Calculations on a (1 0 0)-oriented surface of GaIn2As2Sb [I-4m2, #119] (6.4 Å film) with PBEsol yield a surface formation energy of 0.54 J/m^2.